Task: estimate the PBEsol result for Lu₄SnC₂As [P-6m2].
Answer: theoretical density 10.04 g/cc, average distance from each atom to its closest neighbor 2.557 Å, a-axis length 3.496 Å, unit cell dimension c 14.34 Å and average of the 12 shortest interatomic distances from the As site 3.187 Å